Task: estimate the PBE result for HfZrTi$_{2}$Si$_{8}$ (space group Cm, #8) (+0.8% equibiaxial strain in (001)).
Answer: longest distance from Si to its first shell of neighbours 3.124 Å and strain normal to the (001) plane -0.554 %

Q: What does PBE give for ordered Sn$_{0.25}$Si$_{0.75}$O$_{2}$ (space group C2, #5) (-1% equibiaxial strain in (001))?
A: The longest distance from Si to its first shell of neighbours is 1.641 Å and the strain normal to the (001) plane is 0.129 %.